DFT results

## NaCoAlF6 (space group No. 150)
r2SCAN results
max. atomic spin moment m_s: 2.790 μ_B